Calculated properties

HSE06 on r²SCAN+rVV10 geometries run on antipolar orthorhombic (Pbca) Hf0.5Zr0.5O2 with Yb on 6.25% of the cation sites and compensating vacancies on 1.56% of the O sites, stress-free, one quasi-random Hf15Zr15Yb2O63 cell (remark: not checked against measurements; 4f levels left out) finished: energy of the highest filled state with respect to the polar Pca2_1 phase's, with the anions as the alignment reference = -0.10 eV, conduction band minimum relative to that of the polar Pca21 phase (aligned at the anions) = 0.02 eV
r²SCAN+rVV10 run on SiMe4 adsorbed on bare Ti(0001), molecularly adsorbed at 0.84 per nm² (remark: the slab's magnetism is unchecked; the slab's magnetism is probably much exaggerated) finished: minimum C-Ti distance between adsorbate C and surface Ti = 2.85 Å, largest Δd(C-H) on adsorption = 0.015 Å, largest Δd(Si-C) on adsorption = 0.012 Å
harmonic transition-state theory on RPBE//rev-vdW-DF2 run on the reaction cyclo[CH(SiCl)CHCHCHCH]* → (Cp)* + SiCl* on Si/Ti-terminated C54-TiSi2(131) (axes a < b < c) (remark: an earlier saddle may be higher) finished: log10 k_f(200 °C) in s⁻¹ = 13.0, log10 k_f(300 °C) in s⁻¹ = 13.1, log10 k_f(400 °C) in s⁻¹ = 13.1, log10 of the backward rate constant in site⁻¹ s⁻¹ at 300 °C and unit coverages = 0.6
B2GP-PLYP-D3(BJ)//ωB97X-D3(BJ) run on gaseous Y(MeCp), name: (methylcyclopentadienyl)yttrium (remark: a ground state's spin is unsure) finished: relative electronic energy of the triplet (singlet = 0) = 0.50 eV
LDA run on lanthanum and tantalum co-doped HfO2, antipolar orthorhombic phase (Pbca), at 6.25% and 6.25% of cation sites, respectively, no applied stress, one SQS realization with cell contents Hf28La2Ta2O64 (remark: not checked against measurements) finished: total energy difference with respect to the polar Pca2_1 polymorph = -18.1 meV per formula unit
r²SCAN+rVV10 run on TiO2 (brookite, 3 Hf in place of Ti per 8 f.u. cell), one special quasirandom structure, stress-free, space group P1 (remark: not checked against measurements; the brookite cell's phonons weren't tested) finished: average bond length at the Ti sites = 1.953 Å, effective number of nearest neighbors around Ti = 5.7, average bond length at the Hf sites = 2.064 Å, effective number of nearest neighbors around Hf = 5.9
rev-vdW-DF2 run on the reaction (EtCp)* → cyclo[C(CHCH3)CHCHCHCH]* + H* on Ni(111) finished: C-H separation at the saddle point for the dissociating bond = 1.45 Å, modulus of the imaginary harmonic frequency of the transition structure on a rigid slab = 774 cm^-1, net Bader charge of the adsorbate at the transition state = -0.37 e, zero-point vibrational energy correction to the forward reaction barrier = -0.17 eV
r²SCAN+rVV10 run on GaN(0001) slab with its topmost Ga atoms present as 75% Ga–NH2 and 25% Ga–NH3, band of the rock of NH3 bonded to Ga (mixed with the rock of NH2 bonded to Ga; wag of NH2 bonded to Ga; the lower in wavenumber of 2 such; 5 modes per cell), slab model with a cell area of 1.0 nm² (remark: the slab has an unscreened polarization field) finished: participation of the named motion in the band = 53 %
rev-vdW-DF2//r²SCAN+rVV10 run on Nb(110) with 3.3 Cl/nm² on the terrace, etch step *NbOCl + *Cl → NbOCl2(g) (the Nb is an adatom, and takes Cl from the terrace), in-plane supercell area: 1.23 nm2 (remark: not checked against measurements) finished: activation barrier = 0.48 eV, energy barrier of the back reaction from an intermediate = 0.20 eV
ωB97M-V//ωB97X-D3(BJ) run on gas-phase dissociative electron attachment e⁻ + MoMeCl4 → MoMeCl3⁻ + Cl (remark: not checked against measurements) finished: thermodynamic threshold energy at 0 K = -0.44 eV
RPBE ΔSCF on r²SCAN+rVV10 geometries run on clean W(110) surface, W atom (in C5O5W; bonded to 5 C, and to 3 W of the surface) of the adsorbed product of the step W(CO)6 → W(CO)5* + CO*, at a coverage of 0.88/nm² (remark: its lab check passed, but had no case like this; the product may have lower forms; less sure for a transition metal in a compound) finished: W 4f7/2 BE (vs. E_F, one-point calibration to experiment) = 31.06 eV, XPS chemical shift of W 4f7/2 from the substrate component = -0.33 eV
r2SCAN run on V_Ge near the SiO2/Si0.75Ge0.25(001) interface with Si0.75Ge0.25 coherently strained to Si, 0.5 Å from interface 1 on the Si0.75Ge0.25 side, at a site with 1 Ge and 3 Si nearest neighbours (remark: one site in one model; one charge is only metastable; includes a wider rearrangement of the stack; the same calculation in HSE06 missed its lab check) finished: (0/-1) charge transition level above the VBM of Si0.75Ge0.25 = 1.24 eV
r2SCAN run on O_As defect near the interface between Al2O3 and As-terminated In0.5Ga0.5As(001), interface 1 (Al2O3 on the upper As-terminated In0.5Ga0.5As(001) face), 4.4 Å into the In0.5Ga0.5As (remark: one site in one model; one charge is only metastable; includes a wider rearrangement of the stack; the same calculation in HSE06 missed its lab check) finished: (+1/-1) charge transition level above the VBM of In0.5Ga0.5As = 0.24 eV
B2GP-PLYP-D3(BJ)//ωB97X-D3(BJ) run on formation of the Ga(CF3)⁺/CF3⁻ ion pair in electron collisions with free Ga(CF3)2 molecules (remark: not checked against measurements) finished: thermodynamic threshold energy at 0 K = 7.92 eV
rev-vdW-DF2 run on the reaction SiH2Cl* → SiHCl* + H* on Sc/Si-terminated ScSi(010) (axes c < a < b) (remark: not checked against measurements) finished: reaction energy for separately adsorbed reactants and products = 0.10 eV
harmonic transition-state theory on RPBE//rev-vdW-DF2 run on reaction Mo(CH2CHCH2)Cp(CO)* → Mo(CH2CHCH2)(Cp)* + CO* on Mo(111) finished: log10 k_f(200 °C) in s⁻¹ = 12.9, log10 k_f(300 °C) in s⁻¹ = 12.9, log10 k_f(400 °C) in s⁻¹ = 12.9